Computed values

With r2SCAN+rVV10, we obtain for Am$_2$Bi (I4/mmm, no. 139) a mean Am Bader volume of 27.4 Å^3 and a mean Bi Bader volume of 41.6 Å^3.
With DFT (r2SCAN), we obtain for CrFeIr$_6$ (P4/mmm, no. 123) a mean Cr Bader volume of 8.7 Å^3, a mean Fe Bader volume of 9.1 Å^3 and a mean Ir Bader volume of 15.4 Å^3.